Calculated properties

Q: What does LDA give for alpha-PbO2-type tin dioxide (Pbcn) (+1% biaxial strain in the (010) plane)?
A: The E(ε) − E(0) is 2.328 meV per atom and the ⟨σ∥⟩ (tension positive) is 3.092 GPa.

Q: What does PET-MAD-S 1.6 (machine-learned potential) give for Ba₂ZrTiO₆ (P4/mmm) (+1% biaxial strain in the (110) plane)?
A: The E(ε) − E(0) is 2.831 meV per atom and the ⟨σ∥⟩ (tension positive) is 3.231 GPa.

Q: What does GGA-PBEsol give for BaSrZrTiO₆ (Pmm2) (+1.5% biaxial strain in the (001) plane)?
A: The E(ε) − E(0) is 5.697 meV per atom and the ⟨σ∥⟩ (tension positive) is 4.520 GPa.

Q: What does GGA-PBEsol give for sinoite (disilicon dinitride oxide) (-3% biaxial strain in the (001) plane)?
A: The E(ε) − E(0) is 20.24 meV per atom and the ⟨σ∥⟩ (tension positive) is -8.468 GPa.

Q: What does SevenNet-0 (machine-learned potential) give for YFe₃GaBi (P6̄m2) (+3% uniaxial strain along [1-100])?
A: The E(ε) − E(0) is 4.091 meV per atom and the longitudinal stress in uniaxial tension (+) or compression (−) is 2.184 GPa.

Q: What does MACE-MPA-0 (machine-learned potential) give for L10 PtZn (P4/mmm) (-2.4% biaxial strain in the (001) plane)?
A: The E(ε) − E(0) is 12.70 meV per atom and the ⟨σ∥⟩ (tension positive) is -6.016 GPa.

Task: estimate the PET-OMat-S (machine-learned potential) result for NbMo₂CN₂ (P6̄m2) (-1% biaxial strain in the (11-20) plane).
Answer: E(ε) − E(0) 4.843 meV per atom and ⟨σ∥⟩ (tension positive) -7.522 GPa

Q: What does PET-OMAD-S (machine-learned potential) give for Zr₃Mo₂AlN₆ (P3m1) (-3% uniaxial strain along [0001])?
A: The E(ε) − E(0) is 14.01 meV per atom and the longitudinal stress in uniaxial tension (+) or compression (−) is -13.53 GPa.

Task: estimate the GFN1-xTB (tight binding) result for W₃MoS₃Se₅ (P3m1) (-1% uniaxial strain along [11-20]).
Answer: E(ε) − E(0) 1.017 meV per atom and longitudinal stress in uniaxial tension (+) or compression (−) -1.799 GPa

Task: estimate the r²SCAN result for SiGe (P3̄m1) (+2.4% biaxial strain in the (11-20) plane).
Answer: E(ε) − E(0) 15.06 meV per atom and ⟨σ∥⟩ (tension positive) 4.515 GPa

Task: estimate the PET-OMat-S (machine-learned potential) result for NbVO₄ (I4₁md) (-3% uniaxial strain along [001]).
Answer: E(ε) − E(0) 9.130 meV per atom and longitudinal stress in uniaxial tension (+) or compression (−) -8.373 GPa

Q: What does SevenNet-0 (machine-learned potential) give for alpha-lithium aluminate (+2% biaxial strain in the (0001) plane, other dimensions held)?
A: The E(ε) − E(0) is 8.496 meV per atom and the ⟨σ∥⟩ (tension positive) is 7.816 GPa.

Task: estimate the GGA-PBE result for Ba4PbTi5O15 (P4/mmm) (-1% uniaxial strain along [110]).
Answer: E(ε) − E(0) 1.178 meV per atom and longitudinal stress in uniaxial tension (+) or compression (−) -2.695 GPa

Task: estimate the PET-MAD-S 1.6 (machine-learned potential) result for Hf₃Zr₃TiN₇ (I4mm) (-1.2% biaxial strain in the (100) plane).
Answer: E(ε) − E(0) 4.517 meV per atom and ⟨σ∥⟩ (tension positive) -5.274 GPa

Task: estimate the PET-OMat-S+D3(BJ) (machine-learned potential) result for LiOH (P4/nmm) (-1% biaxial strain in the (001) plane).
Answer: E(ε) − E(0) 0.596 meV per atom and ⟨σ∥⟩ (tension positive) -1.066 GPa

Q: What does GGA-PBE give for NiPt (R-3m) (+2% biaxial strain in the (0001) plane) (remark: doubtful)?
A: The E(ε) − E(0) is 12.94 meV per atom.